First-principles data

crystal, case, functional, remark, ¹⁷O quadrupolar coupling constant C_Q [MHz]
amorphous InGaZnO4, "O atom (bonded to 2 In and 1 Ga; to 2 In, 1 Ga and 1 Zn without the defect; 2.88 Å from the defect) at an O vacancy holding one H (charge +1; as H on metal; the missing O was bonded to 1 In, 2 Ga and 1 Zn; nearest metals Zn at 2.0 Å, Ga at 2.2 Å, In at 2.3 Å, Zn at 3.3 Å and Ga at 3.4 Å)", LAK on r²SCAN geometries, "such values missed their lab check; a learned potential made the glass; includes a lasting rearrangement of the glass; the sign means little, as η is near 1", -2.22